DFT results

Within DFT (r2SCAN), Sc₄Ir₂Rh(0001) surface in R3̄m (7.3 Å slab) is found to have an electron work function of 2.78 eV.